Simulation summary

Pt2B [Fm-3m]; WC (remark: doubtful: it includes the strain energy of another functional's geometry); energy difference ΔE with respect to the Pnnm phase: 32.41 meV atom⁻¹